Relaxed structures from a DFT study of Ge on In's site at the P core of the perfect 60° dislocation in InP (F-43m)

They can include metastable forms and reference structures, such as a clean host or a free molecule. Learned potentials proposed many of the starting structures, and made any amorphous part.

The defect in the dipole's cell (GeIn287P288, charge +1), relaxed in r2SCAN:
576
Lattice="19.6787 -20.5315 -0.9592 23.5939 20.5315 0.4259 0 0 16.707" pbc="T T T"
P 23.927 -3.848 -0.058
In 19.056 -2.971 -0.068
In 26.341 -2.991 -0.053
P 16.713 -3.889 0.041
P 21.711 -7.256 0.125
P 29.09 -7.191 0.14
In 24.118 -6.408 0.093
P 31.575 -3.57 0.094
P 21.512 -17.529 0.21
In 23.967 -16.652 0.204
P 24.135 -14.087 0.225
In 26.582 -13.257 0.232
P 26.642 -10.671 0.194
In 21.779 -9.816 0.201
In 29.078 -9.805 0.219
In 16.918 -6.429 0.205
In 31.518 -6.227 0.194
In 16.806 -16.678 0.269
P 16.948 -14.123 0.336
In 19.344 -13.241 0.262
P 19.379 -10.684 0.261
P 11.491 -0.901 0.264
In 14.626 -9.868 0.395
P 14.563 -7.334 0.405
Ge 12.017 -3.199 0.403
In 34.204 -2.894 0.409
P 12.245 -10.72 0.528
In 9.862 -6.657 0.618
P 42.141 -0.462 0.582
In 37.473 0.435 0.615
P 9.925 -4.132 0.746
P 35.001 -0.416 0.694
P 7.434 -7.309 0.755
P 38.002 2.956 0.768
In 5.361 -2.921 0.925
In 33.448 4.062 0.94
In 35.858 7.293 0.887
P 33.44 6.569 0.999
P 6.04 -0.432 1.133
In 1.318 0.471 1.104
P 31.09 3.182 1.068
In 31.027 10.695 1.101
In 8.556 0.381 1.162
P 9.208 2.89 1.197
In 28.663 7.359 1.173
P 28.63 9.887 1.203
In 11.788 3.619 1.302
P 11.771 6.255 1.263
P 26.315 6.427 1.303
In 14.189 7.208 1.326
P 14.208 9.823 1.26
P 21.488 9.815 1.341
In 16.646 10.671 1.326
In 23.886 10.695 1.305
P 16.728 13.255 1.327
P 23.957 13.253 1.343
In 26.349 14.155 1.293
In 26.448 3.881 1.357
P 19.116 6.392 1.385
In 21.52 7.253 1.37
In 19.175 14.093 1.366
P 19.407 16.656 1.433
P 26.555 16.706 1.389
In 21.865 17.549 1.435
P 14.945 -0.531 1.511
P 16.86 2.96 1.455
P 24.107 2.961 1.47
In 19.268 3.831 1.477
In 17.293 0.42 1.647
P 22.16 -0.462 1.728
P 29.319 -0.421 1.717
In 24.526 0.428 1.714
P 20.271 -3.849 2.044
In 22.658 -2.988 2.006
In 31.422 0.857 2.023
P 27.676 -3.804 2.072
In 15.482 -2.987 2.073
In 30.119 -2.896 2.12
P 25.373 -7.244 2.194
In 20.491 -6.4 2.207
In 27.796 -6.382 2.212
P 17.934 -17.566 2.349
In 20.353 -16.656 2.305
P 20.522 -14.098 2.346
In 22.939 -13.23 2.315
P 22.99 -10.664 2.292
P 30.278 -10.724 2.322
In 25.413 -9.819 2.276
P 18.111 -7.275 2.297
P 32.731 -7.163 2.306
P 13.14 -3.905 2.35
In 15.806 -13.236 2.437
In 18.192 -9.824 2.353
P 15.809 -10.695 2.475
In 13.34 -6.471 2.463
In 35.205 -6.389 2.453
P 35.394 -3.81 2.505
In 11.051 -9.926 2.634
In 37.913 -2.993 2.567
P 11.014 -7.412 2.709
P 38.568 -0.485 2.696
In 41.018 0.435 2.677
In 34.049 0.68 2.824
In 6.297 -6.437 2.865
In 8.83 -3.149 2.891
In 36.95 3.917 2.87
P 6.43 -3.9 2.965
P 34.556 3.162 3.006
P 37.014 6.444 2.961
In 32.257 7.372 3.103
P 2.452 -0.423 3.187
In 4.917 0.475 3.226
In 29.915 4.048 3.169
P 29.867 6.557 3.248
P 32.219 9.888 3.174
P 9.552 -0.711 3.273
P 5.475 3.001 3.251
In 7.986 3.797 3.283
P 8.103 6.381 3.285
In 10.566 7.189 3.34
In 13.005 10.744 3.333
In 27.45 10.73 3.304
P 13.143 2.854 3.407
P 15.454 6.377 3.432
In 25.115 7.283 3.395
P 17.865 9.814 3.42
P 25.073 9.835 3.386
In 20.285 10.67 3.431
P 27.494 13.27 3.364
In 22.785 14.117 3.439
In 13.585 0.284 3.479
P 27.645 3.01 3.451
In 15.562 3.794 3.512
In 22.897 3.843 3.547
P 22.737 6.398 3.461
In 17.878 7.24 3.465
P 20.368 13.235 3.451
P 23.018 16.674 3.516
In 25.438 17.594 3.49
P 20.516 2.968 3.584
P 18.545 -0.45 3.778
P 25.758 -0.472 3.837
In 20.921 0.427 3.784
In 28.076 0.498 3.767
P 23.925 -3.847 4.119
In 19.018 -2.973 4.098
In 26.339 -2.99 4.124
P 16.659 -3.874 4.193
P 21.708 -7.254 4.304
P 29.09 -7.19 4.318
In 24.116 -6.408 4.271
P 31.575 -3.569 4.272
P 21.515 -17.529 4.387
In 16.807 -16.678 4.447
In 23.971 -16.653 4.384
P 24.137 -14.087 4.403
In 26.583 -13.257 4.41
In 19.345 -13.239 4.441
P 19.378 -10.681 4.439
P 26.643 -10.671 4.372
In 21.778 -9.815 4.379
In 29.078 -9.803 4.398
In 16.9 -6.412 4.375
In 31.518 -6.226 4.372
P 11.435 -0.614 4.423
P 16.949 -14.122 4.515
In 14.613 -9.825 4.558
P 14.53 -7.282 4.553
In 12.051 -3.063 4.592
In 34.205 -2.893 4.586
P 12.246 -10.713 4.707
In 9.821 -6.622 4.814
P 42.144 -0.461 4.759
In 37.475 0.435 4.792
P 7.41 -7.333 4.937
P 35.002 -0.415 4.871
P 38.003 2.956 4.945
P 9.812 -4.132 4.956
In 5.391 -2.933 5.083
In 33.448 4.065 5.116
In 35.859 7.3 5.062
P 31.09 3.183 5.245
P 33.441 6.573 5.175
P 6.051 -0.444 5.312
In 8.574 0.389 5.339
In 1.322 0.47 5.281
In 31.015 10.68 5.28
P 9.215 2.9 5.374
P 11.774 6.26 5.44
In 28.659 7.351 5.35
P 14.21 9.829 5.437
P 28.619 9.876 5.38
In 11.795 3.618 5.47
In 26.446 3.877 5.534
P 26.31 6.422 5.479
In 14.19 7.215 5.504
In 21.523 7.255 5.547
P 21.49 9.816 5.518
In 16.647 10.675 5.504
In 23.888 10.696 5.481
P 16.729 13.259 5.505
P 23.96 13.254 5.517
In 19.177 14.095 5.543
In 26.353 14.155 5.467
P 16.861 2.965 5.631
P 24.105 2.958 5.647
P 19.118 6.395 5.562
P 19.409 16.658 5.61
P 26.574 16.704 5.555
In 21.867 17.55 5.613
P 14.932 -0.54 5.673
In 19.27 3.832 5.654
In 17.274 0.42 5.825
P 22.16 -0.462 5.907
P 29.319 -0.421 5.894
In 24.525 0.426 5.892
P 20.253 -3.845 6.21
P 27.673 -3.805 6.25
In 22.644 -2.99 6.176
In 31.421 0.859 6.202
In 15.501 -2.993 6.294
In 30.117 -2.897 6.298
P 25.371 -7.245 6.372
In 20.479 -6.396 6.381
In 27.795 -6.383 6.389
P 17.935 -17.565 6.527
In 20.354 -16.657 6.482
P 20.522 -14.098 6.524
In 22.94 -13.231 6.493
P 22.989 -10.664 6.47
P 30.278 -10.723 6.499
In 18.184 -9.815 6.527
In 25.413 -9.82 6.454
P 18.096 -7.266 6.467
P 32.732 -7.161 6.484
In 15.8 -13.22 6.607
P 15.796 -10.676 6.638
In 35.205 -6.388 6.631
In 13.356 -6.474 6.677
P 13.217 -3.952 6.658
P 35.396 -3.809 6.682
In 37.916 -2.992 6.744
In 11.046 -9.916 6.81
P 11.016 -7.407 6.877
P 38.57 -0.485 6.873
In 41.021 0.435 6.855
In 6.284 -6.442 7.045
In 34.049 0.681 7
In 36.95 3.92 7.045
In 8.782 -3.17 7.08
P 37.013 6.448 7.136
P 6.385 -3.907 7.164
P 34.557 3.164 7.182
In 29.914 4.046 7.346
In 32.257 7.371 7.28
P 2.455 -0.426 7.363
In 4.921 0.464 7.399
P 5.479 2.993 7.427
P 29.866 6.555 7.425
P 32.217 9.884 7.351
P 9.528 -0.731 7.459
In 7.988 3.797 7.458
P 8.105 6.381 7.463
In 10.568 7.19 7.516
In 13.006 10.746 7.511
In 27.444 10.725 7.482
P 27.483 13.264 7.544
In 13.558 0.274 7.629
P 13.139 2.85 7.58
P 27.643 3.008 7.628
P 15.453 6.376 7.608
P 22.735 6.396 7.638
In 17.877 7.239 7.641
In 25.113 7.281 7.572
P 17.865 9.814 7.597
P 25.068 9.831 7.563
In 20.285 10.669 7.607
P 20.37 13.235 7.627
In 22.786 14.116 7.614
In 15.557 3.792 7.687
In 22.896 3.842 7.724
P 23.026 16.673 7.689
In 25.45 17.59 7.657
P 20.516 2.969 7.762
In 28.074 0.496 7.944
P 18.542 -0.452 7.952
P 25.755 -0.473 8.015
In 20.916 0.428 7.961
P 23.915 -3.847 8.293
In 19.044 -2.97 8.292
In 26.332 -2.992 8.3
In 24.11 -6.407 8.446
P 16.699 -3.874 8.403
P 31.575 -3.57 8.448
P 26.643 -10.675 8.55
P 21.701 -7.251 8.477
P 29.09 -7.193 8.495
In 31.518 -6.227 8.549
P 21.517 -17.533 8.564
In 16.805 -16.671 8.621
In 23.973 -16.66 8.558
P 24.138 -14.093 8.579
In 26.585 -13.263 8.589
In 19.341 -13.234 8.615
P 19.371 -10.676 8.612
In 21.773 -9.812 8.553
In 29.079 -9.807 8.576
In 16.902 -6.412 8.56
P 11.421 -0.632 8.596
P 16.944 -14.113 8.686
In 14.618 -9.839 8.746
P 14.543 -7.306 8.756
In 12.067 -3.081 8.799
In 34.205 -2.893 8.762
P 12.244 -10.715 8.88
P 42.148 -0.463 8.936
In 9.822 -6.628 8.982
P 35.001 -0.415 9.047
In 37.473 0.436 8.967
P 7.409 -7.336 9.112
P 9.815 -4.139 9.131
P 38.002 2.958 9.12
In 35.857 7.3 9.238
In 5.361 -2.934 9.274
In 33.447 4.063 9.293
P 31.09 3.181 9.421
P 33.44 6.569 9.352
P 6.045 -0.45 9.493
In 8.569 0.388 9.516
In 1.327 0.465 9.459
In 28.657 7.348 9.527
In 31.012 10.678 9.455
P 9.213 2.897 9.553
In 11.793 3.613 9.643
P 11.774 6.256 9.617
P 14.21 9.827 9.615
P 28.616 9.873 9.557
In 26.345 14.151 9.645
In 26.444 3.875 9.711
P 19.115 6.39 9.739
P 26.309 6.42 9.657
In 14.189 7.212 9.68
In 21.519 7.251 9.724
P 21.486 9.813 9.695
In 16.647 10.674 9.68
In 23.883 10.693 9.658
P 23.953 13.25 9.696
P 16.73 13.258 9.681
In 19.178 14.094 9.719
P 26.552 16.7 9.741
P 14.922 -0.553 9.837
P 16.855 2.959 9.806
P 24.103 2.957 9.825
In 19.264 3.827 9.831
P 19.414 16.657 9.786
In 21.875 17.547 9.788
In 17.263 0.411 9.995
P 22.156 -0.464 10.084
P 29.319 -0.422 10.07
In 24.522 0.425 10.069
P 20.26 -3.846 10.407
P 27.673 -3.806 10.423
In 22.649 -2.991 10.362
In 31.422 0.855 10.374
P 25.37 -7.245 10.545
In 15.495 -3 10.479
In 30.116 -2.898 10.473
P 22.988 -10.664 10.642
In 25.411 -9.819 10.628
In 20.481 -6.397 10.562
In 27.794 -6.383 10.564
P 17.933 -17.565 10.698
In 20.353 -16.657 10.655
P 20.52 -14.098 10.696
In 22.937 -13.23 10.665
P 30.278 -10.732 10.678
In 18.185 -9.817 10.707
P 18.099 -7.268 10.651
P 32.731 -7.165 10.661
In 15.802 -13.226 10.788
P 15.8 -10.683 10.826
In 35.205 -6.391 10.807
In 13.354 -6.473 10.861
P 13.211 -3.95 10.897
P 35.396 -3.811 10.857
In 37.916 -2.994 10.918
In 11.047 -9.921 10.983
P 11.016 -7.412 11.05
P 38.568 -0.485 11.048
In 41.019 0.436 11.027
In 6.281 -6.445 11.216
In 8.778 -3.184 11.24
In 34.048 0.68 11.177
In 36.949 3.918 11.221
P 6.379 -3.91 11.344
P 37.013 6.445 11.31
P 34.556 3.163 11.36
P 2.458 -0.428 11.546
In 29.915 4.044 11.522
In 32.257 7.368 11.457
P 32.217 9.881 11.526
P 9.532 -0.746 11.63
In 4.928 0.46 11.582
P 5.477 2.99 11.607
In 7.986 3.784 11.641
P 8.105 6.37 11.644
P 29.866 6.553 11.601
In 10.569 7.178 11.696
In 25.11 7.278 11.749
P 25.065 9.828 11.741
In 13.005 10.741 11.689
In 27.442 10.722 11.658
P 27.48 13.261 11.721
In 13.554 0.266 11.789
P 13.136 2.842 11.756
P 27.644 3.008 11.805
P 15.45 6.369 11.785
P 22.731 6.392 11.816
In 17.874 7.234 11.818
P 17.862 9.81 11.774
In 20.283 10.666 11.785
P 20.367 13.232 11.806
In 22.784 14.114 11.794
In 25.444 17.59 11.846
P 20.509 2.963 11.939
In 15.553 3.784 11.862
In 22.891 3.838 11.901
P 23.022 16.671 11.872
P 18.531 -0.46 12.127
In 20.908 0.421 12.137
In 28.075 0.497 12.12
P 25.757 -0.473 12.191
P 23.927 -3.849 12.47
In 19.024 -2.976 12.479
In 26.341 -2.992 12.476
In 24.116 -6.409 12.622
P 16.668 -3.876 12.607
P 31.574 -3.57 12.624
P 21.512 -17.53 12.739
In 23.968 -16.653 12.732
P 26.641 -10.673 12.724
In 21.777 -9.816 12.729
P 21.708 -7.255 12.653
P 29.089 -7.192 12.67
In 16.905 -6.414 12.742
In 31.517 -6.227 12.724
In 16.806 -16.678 12.797
P 24.134 -14.088 12.753
In 26.581 -13.259 12.761
In 19.343 -13.24 12.79
P 19.377 -10.683 12.788
In 29.077 -9.806 12.75
P 11.419 -0.618 12.776
P 16.948 -14.123 12.862
In 14.617 -9.839 12.929
P 14.541 -7.3 12.944
In 34.205 -2.894 12.938
In 12.041 -3.067 13.01
P 12.246 -10.721 13.053
In 9.82 -6.638 13.149
P 42.141 -0.462 13.111
In 37.474 0.435 13.144
P 35.001 -0.416 13.224
P 7.408 -7.34 13.285
P 9.8 -4.147 13.303
P 38.002 2.956 13.297
In 35.859 7.293 13.414
In 5.375 -2.936 13.459
In 33.448 4.063 13.47
P 33.44 6.57 13.53
In 1.318 0.469 13.632
P 31.09 3.182 13.599
In 31.013 10.674 13.629
P 6.06 -0.452 13.681
In 8.602 0.352 13.706
P 9.209 2.872 13.74
In 28.657 7.348 13.702
P 28.616 9.872 13.733
In 11.787 3.583 13.826
P 11.773 6.234 13.798
P 26.309 6.42 13.833
P 14.207 9.818 13.792
In 23.883 10.691 13.836
In 26.347 14.151 13.823
In 26.445 3.875 13.887
P 19.11 6.383 13.916
In 14.184 7.201 13.858
In 21.515 7.247 13.902
P 21.485 9.81 13.872
In 16.644 10.669 13.858
P 23.954 13.249 13.874
P 16.727 13.253 13.858
In 19.174 14.092 13.897
P 26.563 16.7 13.925
P 14.899 -0.561 14.027
P 16.845 2.944 13.984
P 24.104 2.957 14.001
In 19.256 3.819 14.009
P 19.407 16.655 13.963
In 21.865 17.548 13.965
P 29.319 -0.421 14.247
In 17.253 0.396 14.174
In 24.524 0.425 14.244
P 22.159 -0.465 14.257
In 22.661 -2.99 14.533
P 20.276 -3.852 14.572
P 27.676 -3.805 14.602
In 30.118 -2.897 14.65
In 31.421 0.857 14.554
P 25.372 -7.245 14.723
In 20.49 -6.402 14.737
In 27.796 -6.383 14.741
In 15.465 -2.991 14.692
In 20.352 -16.656 14.833
In 22.938 -13.23 14.843
P 22.989 -10.665 14.82
In 25.412 -9.819 14.805
P 18.111 -7.278 14.823
P 32.73 -7.165 14.836
P 17.933 -17.566 14.877
P 20.521 -14.098 14.874
P 30.277 -10.728 14.852
In 18.191 -9.827 14.882
In 15.805 -13.237 14.962
P 15.807 -10.697 14.998
In 35.203 -6.391 14.984
P 35.394 -3.811 15.034
In 13.351 -6.51 15.059
In 37.913 -2.994 15.096
In 11.048 -9.944 15.157
P 11.013 -7.434 15.213
P 13.139 -3.965 15.159
P 38.567 -0.486 15.226
In 41.018 0.435 15.206
In 6.285 -6.452 15.39
In 8.784 -3.203 15.415
In 34.048 0.679 15.354
In 36.949 3.916 15.399
P 6.391 -3.916 15.537
P 34.556 3.161 15.536
P 37.013 6.444 15.489
In 32.255 7.366 15.634
P 2.447 -0.424 15.718
In 4.91 0.474 15.745
In 29.914 4.045 15.7
P 32.214 9.88 15.703
P 5.472 2.999 15.78
In 7.982 3.796 15.813
P 8.102 6.378 15.815
P 29.865 6.554 15.778
In 27.445 10.723 15.835
P 9.574 -0.792 15.859
In 10.566 7.183 15.865
In 25.113 7.28 15.925
P 25.069 9.83 15.918
In 13.004 10.742 15.864
P 27.484 13.262 15.899
In 13.584 0.22 16.037
P 13.109 2.785 15.953
P 27.643 3.009 15.982
In 15.536 3.754 16.044
P 15.44 6.345 15.962
P 22.734 6.395 15.992
In 17.865 7.222 15.995
P 17.858 9.801 15.951
In 20.279 10.662 15.961
P 20.365 13.229 15.982
In 22.781 14.114 15.97
P 23.016 16.671 16.046
In 25.436 17.592 16.019
P 20.514 2.966 16.114
In 22.895 3.841 16.077
P 18.542 -0.457 16.3
In 20.918 0.425 16.31
In 28.075 0.497 16.297
P 25.757 -0.473 16.367
